Calculated properties

ωB97M-V/C-PCM//B3LYP-D4 predicts that the aqueous cleavage of the Si-Si bond of SiH(OH)2-SiH3 (a cluster model of silicon) by acid hydrolysis with H3O⁺ (3 further explicit waters, etchant at 1 mol/L, direct path with no adduct) (remark: this method missed its lab check; probably too high, as the hydronium must stay beside the bond) has a Gibbs energy of activation at 25 °C taken as the largest increase from the reactants or any preceding minimum of 160.1 kJ/mol and a log10 k (Eyring, per bond, k in s⁻¹, 25 °C, 1 M etchant) of -15.3.

r²SCAN-D4/SMD//B3LYP-D4 gives the aqueous cleavage of the Ta-O bond of TaO(OH)2-OTaO(OH)2 (a cluster model of Ta2O5) by acetic acid (3 further explicit waters, etchant at 1 mol/L, an alternative to the lowest path found, a path on which the metal first binds the new group) (remark: this method missed its lab check; the metal has fewer neighbors than in many solids, so may react far more easily than its film; the metal may hold too few waters; ωB97M-V's barriers on metals are below measured ones; forms with a further bridge, which can be much lower, were left out) a Gibbs energy of activation at 25 °C taken as the largest increase from the reactants or any preceding minimum of 52.3 kJ/mol.

LC-ωPBE-D3(BJ)/SMD//B3LYP-D4 gives the SiH2(NH2)-H + HO2⁻ reaction in water oxidizing the Si-H bond (cluster model of hydrogen-rich nitride or polysilazane) (3 additional explicit water molecules, 1 M etchant, stepwise oxidation, alternative to the lowest pathway found) (remark: this method missed its lab check; rough, as a constrained structure stands in for a saddle) a Gibbs energy of activation at 25 °C taken as the largest increase from the reactants or any preceding minimum of 112.5 kJ/mol.

LC-ωPBE-D3(BJ)/SMD//B3LYP-D4 predicts that hydrolytic Si–N scission by the acid H3O⁺(aq) in a Si(NHSiH3)2(NH2)-NHSiH3 cluster representing silicon nitride (explicit solvation by 3 further H2O, 1 mol dm⁻³ etchant, associative mechanism as an alternative to the lowest route found) (remark: this method missed its lab check; rough, as a constrained structure stands in for a saddle; ωB97M-V's Si-N barriers are far below those from measured etch rates) has a Gibbs energy of activation at 25 °C taken as the largest increase from the reactants or any preceding minimum of 30.6 kJ/mol.

PBE0-D3(BJ)/SMD//B3LYP-D4 gives neutral Si–N bond hydrolysis in SiF3–N(CH3)SiH3 (SiCN cluster model) in water (alt. to lowest path found, associative mechanism, pure H₂O, 3 additional explicit H₂O) (remark: this method missed its lab check; rough, as a constrained structure stands in for a saddle; the vibrations don't confirm a saddle; a structure keeps a stray imaginary mode; ωB97M-V's Si-N barriers are far below those from measured etch rates) a Gibbs energy of activation at 25 °C taken as the largest increase from the reactants or any preceding minimum of 46.0 kJ/mol.

PBE0-D3(BJ)/SMD//B3LYP-D4 gives Si–O bond cleavage in Si(OH)3-OSi(OSiH3)3 (a cluster model of SiO2) by HF2⁻ in aqueous solution (associative attack at 1 molar etchant, with 3 more water molecules included explicitly) (remark: this method missed its lab check) a Gibbs energy of activation at 25 °C taken as the largest increase from the reactants or any preceding minimum of 56.1 kJ/mol and a log10 k (Eyring, per bond, k in s⁻¹, 25 °C, 1 M etchant) of 3.0.

LC-ωPBE-D3(BJ)/SMD//B3LYP-D4 gives the aqueous oxidation of the Si-H bond of Si(OH)-H on an edge of a ten-atom cage cut from silicon and capped with H, as on a (100) face (a cluster model of silicon) by H2O2 with F⁻ (+3 explicit H2O, [etchant] = 1 mol/L, preassociated, alternative to the lowest path, stepwise oxidation) (remark: this method missed its lab check) a Gibbs energy of activation at 25 °C taken as the largest increase from the reactants or any preceding minimum of 125.6 kJ/mol.

LC-ωPBE-D3(BJ)/SMD//B3LYP-D4 gives the H2O2/HCl(aq) oxidation of SiH3-H (Si-H bond) (one-step oxidation mechanism, with 3 additional explicit waters, etchant as a preformed complex at 1 M) (remark: this method missed its lab check) a Gibbs energy of activation at 25 °C taken as the largest increase from the reactants or any preceding minimum of 166.2 kJ/mol and a common logarithm of the transition-state theory (TST) rate per bond per second with 1 molar pre-associated etchant at 25 °C of -16.3.

LC-ωPBE-D3(BJ)/SMD//B3LYP-D4 gives rupture of the Si–O linkage of Si(OH)F2-OSi(OH)3 (a molecular model of SiO2) in water on attack by HO2⁻ (whose O–O linkage stays intact) (explicit solvation by 3 further H2O, 1 mol dm⁻³ etchant, associative mechanism as an alternative to the lowest route found) (remark: this method missed its lab check) a Gibbs energy of activation at 25 °C taken as the largest increase from the reactants or any preceding minimum of 88.5 kJ/mol.

r²SCAN-D4/SMD//B3LYP-D4 predicts that HF2⁻/NH4⁺ etching of the Ge-H bond of GeH3-H in water (microsolvated by 3 additional H2O, c(preassociated etchant) = 1 mol/L, direct path without an adduct) (remark: this method missed its lab check; ωB97M-V's barriers for Ge and SiGe are far above those from measured etch rates) has a Gibbs energy of activation at 25 °C taken as the largest increase from the reactants or any preceding minimum of 114.8 kJ/mol and a common logarithm of the transition-state theory (TST) rate per bond per second with 1 molar pre-associated etchant at 25 °C of -7.3.

r²SCAN-D4/SMD//B3LYP-D4 gives the aqueous oxidation of the Si-C bond of Si(OSiH3)(OH)2-CH3 (a cluster model of a low-k organosilicate) by H2O2 with F⁻ (3 further explicit waters, etchant at 1 mol/L, its parts already together, multistep oxidation) (remark: this method missed its lab check) a Gibbs energy of activation at 25 °C taken as the largest increase from the reactants or any preceding minimum of 106.0 kJ/mol and a common logarithm of the transition-state theory (TST) rate per bond per second with 1 molar pre-associated etchant at 25 °C of -5.8.

ωB97M-V/SMD//B3LYP-D4 gives the aqueous cleavage of the Si-O bond of Si(OH)3-OCH3 (a cluster model of deposited SiO2) by H3PO4 (3 further explicit waters, etchant at 1 mol/L, associative path) (remark: this method missed its lab check) a Gibbs energy of activation at 25 °C taken as the largest increase from the reactants or any preceding minimum of 66.8 kJ/mol, a log10 k (Eyring, per bond, k in s⁻¹, 25 °C, 1 M etchant) of 1.1 and a common logarithm of the per-bond second-order rate constant k2 in L mol⁻¹ s⁻¹ (Eyring theory, 25 °C, infinite dilution) of 1.1.

LC-ωPBE-D3(BJ)/SMD//B3LYP-D4 gives the reaction Si(OH)3-OSn(OH)3 + OH⁻ (aqueous Si–O cleavage, Sn silicate cluster model) (associative attack at 1 molar etchant, with 3 more water molecules included explicitly) (remark: this method missed its lab check; the metal has fewer neighbors than in many solids, so may react far more easily than its film; the metal may hold too few waters; forms with a further bridge, which can be much lower, were left out) a Gibbs energy of activation at 25 °C taken as the largest increase from the reactants or any preceding minimum of 71.0 kJ/mol and a log10 k (Eyring, per bond, k in s⁻¹, 25 °C, 1 M etchant) of 0.3.

LC-ωPBE-D3(BJ)/SMD//B3LYP-D4 predicts that the wet-etch step in which H3PO4 in water breaks the Si-O bond of the SiO2 cluster model Si(OH)3-OSi(OH)3 (associative attack at 1 molar etchant, with 2 more water molecules included explicitly) (remark: this method missed its lab check) has a Gibbs energy of activation at 25 °C taken as the largest increase from the reactants or any preceding minimum of 72.3 kJ/mol and a log10 k (Eyring, per bond, k in s⁻¹, 25 °C, 1 M etchant) of 0.1.

PBE0-D3(BJ)/SMD//B3LYP-D4 predicts that the aqueous cleavage of the Si-Si bond of SiH2(SiH3)-SiH3 (a cluster model of silicon) by HF (2 further explicit waters, etchant at 1 mol/L, associative path) (remark: this method missed its lab check) has a Gibbs energy of activation at 25 °C taken as the largest increase from the reactants or any preceding minimum of 120.3 kJ/mol and a log10 k (Eyring, per bond, k in s⁻¹, 25 °C, 1 M etchant) of -8.3.

LC-ωPBE-D3(BJ)/SMD//B3LYP-D4 predicts that OH⁻-induced Si–C bond scission in Si(CH3)(OH)2–CH3 (low-k OSG cluster model) in aqueous solution (associative attack at 1 molar etchant, with 3 more water molecules included explicitly) (remark: this method missed its lab check; B3LYP-D4 and ωB97M-V disagree, so the saddle may be misplaced) has a Gibbs energy of activation at 25 °C taken as the largest increase from the reactants or any preceding minimum of 151.5 kJ/mol and a log10 k (Eyring, per bond, k in s⁻¹, 25 °C, 1 M etchant) of -13.7.